{"compound": "BiTeSeCl4", "space_group": "P-1", "method": "rev-vdW-DF2", "alloy formation enthalpy from the P-1 parent compounds BiTe2Cl4 and BiSe2Cl4 [meV/atom]": -19.24}